First-principles data

Crystal, System, Functional, Remark, Result
clean InP(110), "reaction H2O → OH* + H* (dissociative adsorption), 1.47 nm² cell", r²SCAN+rVV10, not checked against measurements, "E_ads before reaction (negative = bound) -0.99 eV; reaction energy relative to the separated reactants 0.33 eV; reaction energy for the lowest-energy site found, from separated reactants to product -0.48 eV"
clean In0.5Ga0.5As(110), "O atom (bonded to Mo) of intact adsorbed MoO2Cl2, coverage 0.69 per nm²", PBEsol ΔSCF on r²SCAN+rVV10 geometries, "not checked against measurements; the alloy is an ordered stand-in; less sure, as electrons probably drifted into a level that the hole pulls down", O 1s binding energy shift relative to O bonded to Mo in gas-phase MoO2Cl2 -2.75 eV